First-principles data

HfNbS4 in P-3m1, Li_i× defect, supercell size: 24 atoms / rVV10 / N(E) within ~0.4 eV of E_F 0.388 states/eV per atom
FeNi6Pt in P4/mmm, V_Ni× defect (next to 4 Fe and 8 Ni), supercell size: 32 atoms / DFT (PBE) / N(E) within ~0.4 eV of E_F 1.226 states/eV per atom / degree of spin polarisation around E_F -51.13 % / total spin magnetic moment of the cell 26.89 Bohr magnetons / largest single-site spin moment (m_max) 2.909 Bohr magnetons
Ge5Si2C in P3m1, neutral C-on-Si antisite (next to 4 Ge), under -0.5% of biaxial strain in the (0001) plane (on the ordered crystal's own axes), 32-atom cell / GFN1-xTB (tight binding) / N(E) within ~0.4 eV of E_F 0.165 states/eV per atom
Al2GeSiY2 in C2/m / DFT (r2SCAN) / N(E) within ~0.4 eV of E_F 0.282 states/eV per atom
CHf2N4Ti3 in R3m, Zr_Hf defect (next to 6 N), with 16.7% zirconium / DFT (PBEsol) / N(E) within ~0.4 eV of E_F 0.343 states/eV per atom
1T-Se2Ti, La_Ti defect, 1 of 9 replaced / rev-vdW-DF2 / N(E) within ~0.4 eV of E_F 0.339 states/eV per atom
Co2HfSi2 in I4/mmm, V_Hf× defect, supercell size: 25 atoms / DFT (LDA) / N(E) within ~0.4 eV of E_F 0.543 states/eV per atom
STaTe in I-4m2 / DFT (r2SCAN) (remark: doubtful) / N(E) within ~0.4 eV of E_F 0.636 states/eV per atom
Ba2NbO6Zr in P4/mmm, Cl_O defect (next to 2 Zr), with 8.33% chlorine / LAK / N(E) within ~0.4 eV of E_F 0.256 states/eV per atom
Co6Si6Ti in P6/mmm / DFT (PBEsol) / N(E) within ~0.4 eV of E_F 0.636 states/eV per atom
CdP2Sn in R3m, Te_P defect (next to 3 Cd and 1 Sn), with 12.5% tellurium / DFT (PBEsol) / N(E) within ~0.4 eV of E_F 0.195 states/eV per atom
B2Li4Pd3Pt3 in P21, V_B× defect (site 1 of 2), supercell size: 24 atoms / DFT (PBEsol) / N(E) within ~0.4 eV of E_F 0.321 states/eV per atom
Ge2HfS2Zr in P4mm, S_Ge× defect, supercell size: 24 atoms / DFT (PBE) / N(E) within ~0.4 eV of E_F 0.272 states/eV per atom
TiPdAlAs in Pmn21, Zn substituting for Pd, 12.5% Zn / DFT (PBE) / N(E) within ~0.4 eV of E_F 0.729 states/eV per atom
NiPdSi2 in Pmn21 / DFT (PBE) / N(E) within ~0.4 eV of E_F 0.307 states/eV per atom
TiNbAl6 in C2/m, Zn substituting for Al (next to 8 Al, 1 Nb and 3 Ti), 1 in 18 / DFT (PBEsol) / N(E) within ~0.4 eV of E_F 0.358 states/eV per atom